First-principles data

Calculations on a neutral bromine monovacancy (VBr) in CsLuAsBr in P-6m2, No. 187 (32-atom supercell) with PBEsol (remark: doubtful: the moment doesn't fit the electron count, so bands are partly filled on this k-mesh) yield a net spin magnetic moment per cell of 0.778 Bohr magnetons and a highest spin moment of any atom of 0.020 Bohr magnetons.
Calculations on gallium on the cadmium site (GaCd) in CdCr2S4 in I41/amd, No. 141 (substituted fraction x = 1/4) with r2SCAN (remark: doubtful: the moment doesn't fit the electron count, so bands are partly filled on this k-mesh) yield a net spin magnetic moment per cell of 24.89 Bohr magnetons and a highest spin moment of any atom of 3.162 Bohr magnetons.
Calculations on a neutral tin monovacancy (VSn) (site 2 of 2) in ordered Sn0.75Si0.25O2 in C2/m, No. 12 (36-atom supercell) with PBE yield a net spin magnetic moment per cell of 3.961 Bohr magnetons and a highest spin moment of any atom of 0.501 Bohr magnetons.
With PBEsol, we obtain for germanium on the boron site (GeB) in NaMgBO3 in C2/c, No. 15 (Ge doping level: 25%) a net spin magnetic moment per cell of 1 Bohr magnetons and a highest spin moment of any atom of 0.147 Bohr magnetons.
With PBE, we obtain for vanadium on the silicon site (site 1 of 2) in alpha-Si3N4 (substituted fraction x = 1/12) a net spin magnetic moment per cell of 0.998 Bohr magnetons.
With PBE, we obtain for a neutral Ge vacancy (site 1 of 2) in HfZrGe2O8 in I-4 (24-atom cell) a net spin magnetic moment per cell of 4 Bohr magnetons and a highest spin moment of any atom of 0.596 Bohr magnetons.
With rev-vdW-DF2, we obtain for As substituting for S (next to 3 Zr) in HfZrS4 in P-3m1 (1 in 16) (remark: doubtful) a net spin magnetic moment per cell of 0.314 Bohr magnetons and a highest spin moment of any atom of 0.078 Bohr magnetons.
Calculations on lanthanum on the hafnium site (LaHf) in Na2ZnHfO4 in C2/m, No. 12 (La doping level: 16.7%) with PBE (remark: doubtful) yield a net spin magnetic moment per cell of 0.332 Bohr magnetons and a highest spin moment of any atom of 0.073 Bohr magnetons.
With PBE+D3(BJ), we obtain for a neutral gallium monovacancy (VGa) (site 2 of 4) in ordered GaTe0.25Se0.25S0.5 in P3m1, No. 156 (32-atom supercell) (remark: doubtful: the moment doesn't fit the electron count, so bands are partly filled on this k-mesh) a net spin magnetic moment per cell of 0.555 Bohr magnetons and a highest spin moment of any atom of 0.033 Bohr magnetons.
With r2SCAN, we obtain for a neutral carbon monovacancy (VC) (site 2 of 2) in 4H-SiC in P63mc, No. 186 (72-atom supercell) a net spin magnetic moment per cell of 2 Bohr magnetons and a highest spin moment of any atom of 0.100 Bohr magnetons.
Calculations on zinc on the aluminum site (ZnAl) in AlBN2 in R3m, No. 160 (substituted fraction x = 1/7) with r2SCAN yield a net spin magnetic moment per cell of 1 Bohr magnetons and a highest spin moment of any atom of 0.136 Bohr magnetons.
Calculations on Cr substituting for Mn (site 2 of 2) in Ca2Mn3O8 in C2/m (1 in 6) with AM05 yield a net spin magnetic moment per cell of 17 Bohr magnetons and a highest spin moment of any atom of 2.745 Bohr magnetons.
Calculations on a neutral indium self-interstitial (In_i) in ordered In0.5Ga0.5AlSe3 in R3, No. 146 (30-atom supercell) with r2SCAN (remark: doubtful) yield a net spin magnetic moment per cell of 0.376 Bohr magnetons and a highest spin moment of any atom of 0.059 Bohr magnetons.
Calculations on a neutral potassium monovacancy (VK) (9-fold site) in K3P in P63/mmc, No. 194 (24-atom supercell) with LDA (remark: doubtful) yield a net spin magnetic moment per cell of 1 Bohr magnetons.
Calculations on a neutral mercury-on-selenium antisite defect (HgSe) in ordered Cd0.5Hg0.5Se0.5Te0.5 in P3m1, No. 156 (36-atom supercell) with PBEsol (remark: doubtful) yield a net spin magnetic moment per cell of 0.246 Bohr magnetons and a highest spin moment of any atom of 0.021 Bohr magnetons.
With WC, we obtain for a neutral aluminum-on-antimony antisite defect (AlSb) (site 2 of 2) in ordered AlP0.6Sb0.4 in R3m, No. 160 (40-atom supercell) (remark: doubtful) a net spin magnetic moment per cell of 0.000 Bohr magnetons.
Calculations on aluminum on the germanium site (AlGe) in Ge2SiN4 in I-42d, No. 122 (substituted fraction x = 1/8) with MS2 yield a net spin magnetic moment per cell of 1 Bohr magnetons and a highest spin moment of any atom of 0.073 Bohr magnetons.
With rev-vdW-DF2, we obtain for tellurium on the chlorine site (TeCl) in SiS2-type BeCl2 (Te doping level: 5%) a net spin magnetic moment per cell of 1 Bohr magnetons and a highest spin moment of any atom of 0.452 Bohr magnetons.
Calculations on bismuth on the tellurium site (BiTe) (next to 4 Cd) in MgCdZnTe3 in P3m1, No. 156 (substituted fraction x = 1/18) with PBEsol (remark: doubtful: the moment doesn't fit the electron count, so bands are partly filled on this k-mesh) yield a net spin magnetic moment per cell of 0.556 Bohr magnetons and a highest spin moment of any atom of 0.089 Bohr magnetons.
Calculations on a neutral magnesium monovacancy (VMg) (site 1 of 3) in MgMnTe2 in P3m1, No. 156 (36-atom supercell) with PBEsol yield a net spin magnetic moment per cell of 43 Bohr magnetons and a highest spin moment of any atom of 4.242 Bohr magnetons.
With SCAN, we obtain for indium on the titanium site (InTi) in TiSi5C6 in P3m1, No. 156 (substituted fraction x = 1/4) (remark: doubtful: the moment doesn't fit the electron count, so bands are partly filled on this k-mesh) a net spin magnetic moment per cell of 0.808 Bohr magnetons and a highest spin moment of any atom of 0.109 Bohr magnetons.
With PBE, we obtain for nickel on the zinc site (NiZn) (site 2 of 2) in MgZn2O3 in Cmc21, No. 36 (substituted fraction x = 1/8) a net spin magnetic moment per cell of 2 Bohr magnetons and a highest spin moment of any atom of 1.498 Bohr magnetons.
Calculations on nitrogen on the oxygen site (NO) (site 2 of 3) in Li2PdP2O7 in Imma, No. 74 (substituted fraction x = 1/14) with PBE (remark: doubtful) yield a net spin magnetic moment per cell of 0.333 Bohr magnetons and a highest spin moment of any atom of 0.101 Bohr magnetons.
With PBEsol, we obtain for a neutral lithium monovacancy (VLi) (site 3 of 5) in Li5PCl2 in P2/m, No. 10 (32-atom supercell) (remark: doubtful) a net spin magnetic moment per cell of 0.052 Bohr magnetons and a highest spin moment of any atom of 0.011 Bohr magnetons.
Calculations on a neutral hafnium monovacancy (VHf) in baddeleyite-type HfO2 (24-atom supercell) with PBEsol yield a net spin magnetic moment per cell of 4 Bohr magnetons and a highest spin moment of any atom of 0.500 Bohr magnetons.
Calculations on niobium on the zirconium site (NbZr) (site 2 of 2) in ordered Hf0.25Zr0.75O2 in Pmm2, No. 25 (substituted fraction x = 1/6) with PBEsol yield a net spin magnetic moment per cell of 1 Bohr magnetons and a highest spin moment of any atom of 0.693 Bohr magnetons.
With PBEsol, we obtain for silicon on the aluminum site (SiAl) in InGaAlAs3 in P3m1, No. 156 (Si doping level: 25%) (remark: doubtful) a net spin magnetic moment per cell of 0.326 Bohr magnetons and a highest spin moment of any atom of 0.036 Bohr magnetons.
Calculations on Bi substituting for Si in Cd2GeSiO6 in R3 (1 in 4) with PBEsol yield a net spin magnetic moment per cell of 0.926 Bohr magnetons and a highest spin moment of any atom of 0.123 Bohr magnetons.
With PBEsol, we obtain for antimony on the sulfur site (SbS) (next to 2 Cd and 2 Hg) in Cd2HgS3 in Cm, No. 8 (substituted fraction x = 1/15) (remark: doubtful) a net spin magnetic moment per cell of 0.001 Bohr magnetons and a highest spin moment of any atom of 0.000 Bohr magnetons.
With PBE+D3(BJ), we obtain for germanium on the aluminum site (GeAl) (site 3 of 4) in ordered AlSe0.75S0.25 in P3m1, No. 156 (substituted fraction x = 1/16) (remark: doubtful) a net spin magnetic moment per cell of 0.108 Bohr magnetons and a highest spin moment of any atom of 0.003 Bohr magnetons.
With PBEsol+D3(BJ), we obtain for aluminum on the silicon site (AlSi) (site 2 of 3) in ordered Sn0.5GeSi1.5N4 in Pm, No. 6 (substituted fraction x = 1/9) (remark: doubtful: the moment doesn't fit the electron count, so bands are partly filled on this k-mesh) a net spin magnetic moment per cell of 0.747 Bohr magnetons and a highest spin moment of any atom of 0.136 Bohr magnetons.
With PBEsol, we obtain for a neutral scandium monovacancy (VSc) (site 1 of 2) in Y2Sc3N5 in C2/m, No. 12 (30-atom supercell) a net spin magnetic moment per cell of 1.061 Bohr magnetons and a highest spin moment of any atom of 0.122 Bohr magnetons.